Calculated properties

With DFT-r2SCAN, we obtain for orthorhombic Pr3O4I (Cmcm, no. 63) an optical permittivity ε_opt of 4.22, a lowest optical phonon frequency at Γ of 40 cm^-1 and a max. Gamma-point phonon frequency (incl. LO/TO splitting) of 563 cm^-1.
Calculations on rhombohedral zinc orthogermanate (Zn2GeO4) (R-3, no. 148) with DFT-HSE06 yield an optical permittivity ε_opt of 3.04, a lowest optical phonon frequency at Γ of 68 cm^-1 and a max. Gamma-point phonon frequency (incl. LO/TO splitting) of 824 cm^-1.
Calculations on Sr6Nb2O11 (P1) with DFT-HSE06 yield an optical permittivity ε_opt of 3.56, a lowest optical phonon frequency at Γ of 46 cm^-1 and a max. Gamma-point phonon frequency (incl. LO/TO splitting) of 802 cm^-1.
Calculations on BaHf(PO4)2 (C2/m) with DFT-HSE06 yield an optical permittivity ε_opt of 2.71, a lowest optical phonon frequency at Γ of 34 cm^-1 and a max. Gamma-point phonon frequency (incl. LO/TO splitting) of 1216 cm^-1.
With DFT-r2SCAN, we obtain for Hf3SnO8 (P1) an optical permittivity ε_opt of 4.46, a lowest optical phonon frequency at Γ of 103 cm^-1, a max. Gamma-point phonon frequency (incl. LO/TO splitting) of 781 cm^-1 and a mean polar phonon frequency of 223 cm^-1.
With HSE06, on the structure from r²SCAN+U, we obtain for monoclinic Mn5V4O12 (C2/c, no. 15) an optical permittivity ε_opt of 5.15.
With r²SCANh, we obtain for Ba2ZnTeO6 (Fm-3m) an optical permittivity ε_opt of 4.02, a lowest optical phonon frequency at Γ of 127 cm^-1 and a max. Gamma-point phonon frequency (incl. LO/TO splitting) of 723 cm^-1.
With DFT-r2SCAN, we obtain for ordered inverse spinel magnesium gallium oxide (P4_122, no. 91) an optical permittivity ε_opt of 3.56, a lowest optical phonon frequency of 137 cm^-1 and a max. Gamma-point phonon frequency (incl. LO/TO splitting) of 748 cm^-1.
With DFT-r2SCAN, we obtain for Al2GeTe (I-42d) an optical permittivity ε_opt of 10.04.
With r²SCANh, we obtain for monoclinic Ca5(BO3)3F (Cm, no. 8) an optical permittivity ε_opt of 2.71, a lowest optical phonon frequency at Γ of 37 cm^-1 and a max. Gamma-point phonon frequency (incl. LO/TO splitting) of 1393 cm^-1.
Calculations on Pb2SnO4 (P42/mbc) with DFT-r2SCAN yield an optical permittivity ε_opt of 4.91.
With DFT-r2SCAN, we obtain for triclinic Hg3GeO4 (P1, no. 1) an optical permittivity ε_opt of 4.90, a lowest optical phonon frequency at Γ of 44 cm^-1 and a max. Gamma-point phonon frequency (incl. LO/TO splitting) of 799 cm^-1.
Calculations on rhombohedral Na2Zr(OH)6 (R3, no. 146) with DFT-r2SCAN yield an optical permittivity ε_opt of 2.70.
With r²SCANh, we obtain for triclinic BaGa2SiSe6 (P1, no. 1) an optical permittivity ε_opt of 5.80, a lowest optical phonon frequency at Γ of 48 cm^-1 and a max. Gamma-point phonon frequency (incl. LO/TO splitting) of 453 cm^-1.
Calculations on MgHfO3 (R3c) with PBE0 yield an optical permittivity ε_opt of 3.65, a lowest optical phonon frequency at Γ of 160 cm^-1 and a max. Gamma-point phonon frequency (incl. LO/TO splitting) of 768 cm^-1.
With HSE06, on the structure from r²SCAN+U, we obtain for orthorhombic Ca3FeGe2O8 (Pmc2_1, no. 26) an optical permittivity ε_opt of 3.10.
Calculations on monoclinic Li5TaO5 (C2/m, no. 12) with r²SCANh yield an optical permittivity ε_opt of 3.27, a lowest optical phonon frequency at Γ of 119 cm^-1 and a max. Gamma-point phonon frequency (incl. LO/TO splitting) of 841 cm^-1.
Calculations on NaYMnWO6 (P21) with HSE06, on the structure from r²SCAN+U yield an optical permittivity ε_opt of 4.26.
With HSE06, on the structure from r²SCAN+U, we obtain for orthorhombic Mg2CoV2O8 (Cmce, no. 64) an optical permittivity ε_opt of 3.87.
Calculations on hexagonal perovskite Ba5Nb4O15 with HSEsol yield an optical permittivity ε_opt of 4.45, a lowest optical phonon frequency at Γ of 69 cm^-1 and a max. Gamma-point phonon frequency (incl. LO/TO splitting) of 889 cm^-1.
With DFT-r2SCAN, we obtain for rhombohedral magnesium orthotellurate (Mg3TeO6) (R-3, no. 148) an optical permittivity ε_opt of 3.12, a lowest optical phonon frequency at Γ of 152 cm^-1 and a max. Gamma-point phonon frequency (incl. LO/TO splitting) of 802 cm^-1.
Calculations on BaCaTi2O6 (I4mm) with DFT-HSE06 yield an optical permittivity ε_opt of 4.60, a lowest optical phonon frequency at Γ of -58 cm^-1 and a max. Gamma-point phonon frequency (incl. LO/TO splitting) of 845 cm^-1.
With DFT-HSE06, we obtain for orthorhombic Y3GaO6 (Cmc2_1, no. 36) an optical permittivity ε_opt of 3.65, a lowest optical phonon frequency at Γ of 94 cm^-1 and a max. Gamma-point phonon frequency (incl. LO/TO splitting) of 699 cm^-1.
Calculations on Ba3Hf2O7 (I4/mmm) with DFT-r2SCAN yield an optical permittivity ε_opt of 4.16, a lowest optical phonon frequency at Γ of 64 cm^-1, a max. Gamma-point phonon frequency (incl. LO/TO splitting) of 687 cm^-1, a lowest polar transverse optical phonon frequency ωTO of 109 cm^-1 and a static birefringence of 1.22.
With r²SCANh, we obtain for monoclinic Mg2Ge3O8 (C2/m, no. 12) an optical permittivity ε_opt of 3.18, a lowest optical phonon frequency at Γ of 180 cm^-1 and a max. Gamma-point phonon frequency (incl. LO/TO splitting) of 798 cm^-1.
Calculations on orthorhombic barium digermanate (BaGe2O5) (Cmce, no. 64) with DFT-r2SCAN yield an optical permittivity ε_opt of 3.77, a lowest optical phonon frequency at Γ of 46 cm^-1 and a max. Gamma-point phonon frequency (incl. LO/TO splitting) of 890 cm^-1.
With DFT-r2SCAN, we obtain for monoclinic Ga3AlN4 (Cm, no. 8) an optical permittivity ε_opt of 5.08, a lowest optical phonon frequency at Γ of 152 cm^-1 and a max. Gamma-point phonon frequency (incl. LO/TO splitting) of 794 cm^-1.
Calculations on monoclinic Pr2CuFeO6 (P2_1/c, no. 14) with PBEsol+U, on the structure from r²SCAN+U yield an optical permittivity ε_opt of 21.59.
With HSE06, on the structure from r²SCAN+U, we obtain for cubic MgMnCr4O8 (F-43m, no. 216) an optical permittivity ε_opt of 4.23.
Calculations on Ti2Si2O7 (C2/m) with HSE06, on the structure from r²SCAN+rVV10 yield an optical permittivity ε_opt of 3.40.
Calculations on cubic In4SnSe4 (Pa-3, no. 205) with DFT-r2SCAN yield an optical permittivity ε_opt of 8.93.
Calculations on monoclinic Sr2Mn(OH)6 (P2_1/c, no. 14) with HSE06, on the structure from r²SCAN+U yield an optical permittivity ε_opt of 2.84.